First-principles data

According to r2SCAN, Ga₃K [I4̄m2, tetragonal] has a wavenumber shift per unit pressure of the highest-lying mode of 11.2 cm-1/GPa, a Grüneisen parameter of the highest-frequency mode of 1.56, a minimum mode Grüneisen parameter γ_min (ω ≥ 50 cm-1) of 0.1 and a bulk modulus (K) of 39 GPa.